- S substituting for one Al atom at a depth of 4.7 Å in Al(111): RPBE on rescaled rev-vdW-DF2 geometries (remark: the same calculation in rev-vdW-DF2 missed its lab check on pure metals) E_f(S_Al) referenced to H2S(g) − H2(g) and solid Al 0.86 eV
- niobium incorporated at one Al lattice site 5.8 Å beneath the RuAl(100) surface (Al-terminated): BEEF-vdW on rescaled rev-vdW-DF2 geometries (remark: the same calculation in rev-vdW-DF2 missed its lab check on pure metals) Nb-for-Al substitution energy vs. solid niobium and aluminum -0.13 eV
- NiAl(110) slab with one Mg atom substituted at the Al site 4.2 Å below its Al/Ni-terminated surface: BEEF-vdW on rescaled rev-vdW-DF2 geometries (remark: the same calculation in rev-vdW-DF2 missed its lab check on pure metals) Mg-for-Al substitution energy vs. solid magnesium and aluminum 0.87 eV
- W-for-Ni substitution in amorphous Ni50Ta50, mean across local environments, one per site: r²SCAN (remark: not checked against measurements; a learned potential made the glass; only 2 sites gave a value) site-substitution energy against elemental bulk W and Ni 1.28 eV
- C in place of one Si atom 4.6 Å below the Si/Ti-terminated C54-TiSi2(131) surface, axes a < b < c, C relaxes off the site: rev-vdW-DF2 (remark: this method missed its lab check on pure metals) ΔE_f(C_Si) vs. CH4(g) − 2 H2(g) and solid Si 4.09 eV
- one Al atom in Pt(111) (substitutional site, top surface layer): rev-vdW-DF2 (remark: this method missed its lab check on pure metals) Al-for-Pt substitution energy vs. solid aluminum and platinum -2.55 eV, segregation energy relative to the equivalent site 4.6 Å below the surface (negative if this site is favored) 0.30 eV
- I in place of one Al atom 4.7 Å below the Al-terminated θ-CuAl2(001) surface: rev-vdW-DF2 (remark: this method missed its lab check on pure metals; run without spin, though it may be magnetic) ΔE for host + HI(g) → host with I replacing one Al + ½ H2(g) + Al(s) 2.13 eV
- Zn_Rh in RhAl(110) (Al/Rh-terminated, site depth 2.3 Å): RPBE on rescaled rev-vdW-DF2 geometries (remark: the same calculation in rev-vdW-DF2 missed its lab check on pure metals) Zn-for-Rh substitution energy vs. solid zinc and rhodium 1.99 eV, segregation energy relative to the equivalent site 4.3 Å below the surface (negative if this site is favored) -0.56 eV
- Cu in place of one Ni atom 1.7 Å below the Ni/Si-terminated NiSi(111) surface, axes b < a < c: r²SCAN+rVV10 on rescaled rev-vdW-DF2 geometries (remark: the same calculation in rev-vdW-DF2 missed its lab check on pure metals) Cu-on-Ni substitutional formation energy E_form with chemical potentials from the elemental solids (Ni ferromagnetic) 1.14 eV, segregation energy relative to the equivalent site 4.0 Å below the surface (negative if this site is favored) -0.15 eV
- Ru in place of one Ni atom in the top plane of the ferromagnetic Ni(100) surface: rev-vdW-DF2 (remark: this method missed its lab check on pure metals) Ru-on-Ni substitutional formation energy E_form with chemical potentials from the elemental solids (Ni ferromagnetic) 0.75 eV, segregation energy relative to the equivalent site 5.2 Å below the surface (negative if this site is favored) 0.26 eV
- aluminum incorporated at one Si lattice site 3.1 Å beneath the PtSi(011) surface (Si-terminated), indices refer to a cell with b < a < c: RPBE on rescaled rev-vdW-DF2 geometries (remark: the same calculation in rev-vdW-DF2 missed its lab check on pure metals) Al-for-Si substitution energy vs. solid aluminum and silicon -0.87 eV, segregation energy relative to the equivalent site 5.1 Å below the surface (negative if this site is favored) -0.07 eV
- Mg_Ir in IrAl(110) (Al/Ir-terminated, site depth 2.3 Å): RPBE on rescaled rev-vdW-DF2 geometries (remark: the same calculation in rev-vdW-DF2 missed its lab check on pure metals) Mg-for-Ir substitution energy vs. solid magnesium and iridium 1.22 eV, segregation energy relative to the equivalent site 4.4 Å below the surface (negative if this site is favored) -0.63 eV
- substitutional N at the Mo site 1.1 Å below the Si-terminated (112) surface of tetragonal MoSi2, off-site relaxation of N: RPBE on rescaled rev-vdW-DF2 geometries (remark: the same calculation in rev-vdW-DF2 missed its lab check on pure metals) ΔE_sub (N from NH3(g) − 3/2 H2(g), Mo to Mo(s)) 3.35 eV, segregation energy relative to the equivalent site 5.0 Å below the surface (negative if this site is favored) -1.96 eV
- F in place of one Ti atom 1.3 Å below the Al-terminated γ-TiAl(110) surface, indices of the four-atom cell, F relaxes off the site: rev-vdW-DF2 (remark: this method missed its lab check on pure metals; metastable, as a structure with a displaced host atom lies lower) ΔE for host + HF(g) → host with F replacing one Ti + ½ H2(g) + Ti(s) 0.12 eV, segregation energy relative to the equivalent site 4.2 Å below the surface (negative if this site is favored) -1.36 eV
- CoSi2(110) slab with one Cu atom substituted at the Co site 1.9 Å below its Co/Si-terminated surface: BEEF-vdW on rescaled rev-vdW-DF2 geometries (remark: the same calculation in rev-vdW-DF2 missed its lab check on pure metals) Cu-on-Co substitutional formation energy E_form with chemical potentials from the elemental solids (Co ferromagnetic) 1.38 eV, segregation energy relative to the equivalent site 3.8 Å below the surface (negative if this site is favored) -0.08 eV
- one ruthenium atom incorporated on the tantalum sublattice of TaSi2 at 0.8 Å below the silicon-terminated (10-12) face: r²SCAN+rVV10 on rescaled rev-vdW-DF2 geometries (remark: the same calculation in rev-vdW-DF2 missed its lab check on pure metals) Ru-for-Ta substitution energy vs. solid ruthenium and tantalum -0.25 eV, segregation energy relative to the equivalent site 4.2 Å below the surface (negative if this site is favored) -1.00 eV
- W substituting for one Pd atom at a depth of 2.3 Å in Pd(111): r²SCAN+rVV10 on rescaled rev-vdW-DF2 geometries (remark: the same calculation in rev-vdW-DF2 missed its lab check on pure metals) W-for-Pd substitution energy vs. solid tungsten and palladium -1.59 eV, segregation energy relative to the equivalent site 4.5 Å below the surface (negative if this site is favored) -0.21 eV
- one nickel atom incorporated on the titanium sublattice of Al3Ti at 1.3 Å below the aluminum-terminated (110) face: r²SCAN+rVV10 on rescaled rev-vdW-DF2 geometries (remark: the same calculation in rev-vdW-DF2 missed its lab check on pure metals) substitutional formation energy referenced to ferromagnetic solid Ni and to solid Ti 1.34 eV, segregation energy relative to the equivalent site 4.0 Å below the surface (negative if this site is favored) 0.29 eV
- O_Ti in TiSi(210) (Si/Ti-terminated, site depth 0.8 Å), axes b < c < a, O relaxes off the site: r²SCAN+rVV10 on rescaled rev-vdW-DF2 geometries (remark: the same calculation in rev-vdW-DF2 missed its lab check on pure metals; metastable, as the impurity lies over 1 eV lower away from the site) E_f(O_Ti) referenced to H2O(g) − H2(g) and solid Ti 2.52 eV, segregation energy relative to the equivalent site 5.1 Å below the surface (negative if this site is favored) -1.02 eV
- tantalum incorporated at one Si lattice site 4.6 Å beneath the NiSi2(111) surface (Si-terminated): r²SCAN+rVV10 on rescaled rev-vdW-DF2 geometries (remark: the same calculation in rev-vdW-DF2 missed its lab check on pure metals) Ta-for-Si substitution energy vs. solid tantalum and silicon 1.01 eV
- B substituting for one Mo atom at a depth of 4.4 Å in Mo(110): BEEF-vdW on rescaled rev-vdW-DF2 geometries (remark: the same calculation in rev-vdW-DF2 missed its lab check on pure metals) ΔE_sub (B from BH3(g) − 3/2 H2(g), Mo to Mo(s)) 1.04 eV
- one Ru atom in Rh(100) (substitutional site, top surface layer): r²SCAN+rVV10 on rescaled rev-vdW-DF2 geometries (remark: the same calculation in rev-vdW-DF2 missed its lab check on pure metals) Ru-for-Rh substitution energy vs. solid ruthenium and rhodium 0.47 eV, segregation energy relative to the equivalent site 3.7 Å below the surface (negative if this site is favored) 0.39 eV
- one tantalum atom incorporated on the molybdenum sublattice of Mo3Si at 1.5 Å below the silicon-terminated (110) face: rev-vdW-DF2 (remark: this method missed its lab check on pure metals) Ta-for-Mo substitution energy vs. solid tantalum and molybdenum -0.20 eV, segregation energy relative to the equivalent site 4.1 Å below the surface (negative if this site is favored) -0.04 eV
- Ir in place of one Al atom 4.9 Å below the Al/Sc-terminated Al3Sc(111) surface: BEEF-vdW on rescaled rev-vdW-DF2 geometries (remark: the same calculation in rev-vdW-DF2 missed its lab check on pure metals) Ir-for-Al substitution energy vs. solid iridium and aluminum -0.94 eV
- titanium incorporated at one Al lattice site 1.1 Å beneath the Al3Ta(110) surface (Al-terminated): RPBE on rescaled rev-vdW-DF2 geometries (remark: the same calculation in rev-vdW-DF2 missed its lab check on pure metals) Ti-for-Al substitution energy vs. solid titanium and aluminum 0.30 eV, segregation energy relative to the equivalent site 4.0 Å below the surface (negative if this site is favored) 0.04 eV
- Cu-for-W substitution in amorphous W64B20N16, mean across local environments, one per site: r²SCAN (remark: not checked against measurements; a learned potential made the glass) site-substitution energy against elemental bulk Cu and W 0.80 eV
- In_Ni in δ-Ni2Si(100) (Ni-terminated, 4.4 Å below the surface), indices refer to a cell with b < a < c: r²SCAN+rVV10 on rescaled rev-vdW-DF2 geometries (remark: the same calculation in rev-vdW-DF2 missed its lab check on pure metals; the clean slab may be magnetic) energy to replace one nickel atom with indium, referred to gaseous InH3 less 3/2 H2 and to ferromagnetic solid nickel 0.64 eV
- Ga in place of one Ta atom 2.2 Å below the Ta(110) surface: RPBE on rescaled rev-vdW-DF2 geometries (remark: the same calculation in rev-vdW-DF2 missed its lab check on pure metals) ΔE_sub (Ga from GaH3(g) − 3/2 H2(g), Ta to Ta(s)) -1.03 eV, segregation energy relative to the equivalent site 4.6 Å below the surface (negative if this site is favored) 0.34 eV
- one oxygen atom incorporated on the iridium sublattice of IrSi at 0.8 Å below the silicon-terminated (011) face, cell edges b₀ < a₀ < c₀, O sits off the site in the optimized structure: rev-vdW-DF2 (remark: this method missed its lab check on pure metals) E_f(O_Ir) referenced to H2O(g) − H2(g) and solid Ir 0.76 eV, segregation energy relative to the equivalent site 3.5 Å below the surface (negative if this site is favored) -1.03 eV
- Cl substituting for one Ru atom at a depth of 4.6 Å in Ru(10-10): rev-vdW-DF2 (remark: this method missed its lab check on pure metals) ΔE for host + HCl(g) → host with Cl replacing one Ru + ½ H2(g) + Ru(s) 4.35 eV
- Si_Zr antisite 4.6 Å below the Si-terminated ZrSi2(021) surface, axes c < a < b: rev-vdW-DF2 (remark: this method missed its lab check on pure metals; metastable, as a structure with a displaced host atom lies lower) Si-for-Zr substitution energy vs. solid silicon and zirconium 4.60 eV
- Ru in place of one Si atom 3.0 Å below the Co/Si-terminated CoSi(100) surface: BEEF-vdW on rescaled rev-vdW-DF2 geometries (remark: the same calculation in rev-vdW-DF2 missed its lab check on pure metals; the clean slab may be magnetic) Ru-for-Si substitution energy vs. solid ruthenium and silicon 2.60 eV